Simulation summary

[r2SCAN+rVV10] film of orthorhombic BaZnF₄ (010) on rhombohedral BaTiO₃ (11-20): work of interfacial separation = 1.01 J/m2, shortest film–substrate distance = 2.04 Å, interface dipole = 0.14 eV